Calculated properties

With r²SCAN, we obtain for the Y-Ru-Ga compound Y2Ru2Ga3 [C2/m] a ⟨d⟩ from the Ru site to its 10 NNs of 2.787 Å. With r²SCAN, we obtain for ruthenium platinum palladium silicide (RuPt2PdSi4) [Pm] a ⟨d⟩ from the Ru site to its 10 NNs of 2.618 Å. Calculations on Ge1 Pt2 Ru2 Si3 [Pm] with r²SCAN yield a ⟨d⟩ from the Ru site to its 10 NNs of 2.666 Å.